Computed values

[PBE] Ga3Al2As3Sb2 in I-4m2: Debye temperature Θ_D from the average sound velocity = 303.5 K
[PBEsol] Cs2Cd2I5Br in I4/mmm: Debye temperature Θ_D from the average sound velocity = 141.2 K
[MACE-MPA-0 (machine-learned potential)] Hf2ZnHgO6 in R3: Debye temperature Θ_D from the average sound velocity = 253.5 K
[PBE] Sn2Ge2SeTe3 in Cm: Debye temperature Θ_D from the average sound velocity = 188.1 K
[SevenNet-l3i5 (machine-learned potential)] Hf3Ge2SiN8 in C2/m: Debye temperature Θ_D from the average sound velocity = 425.7 K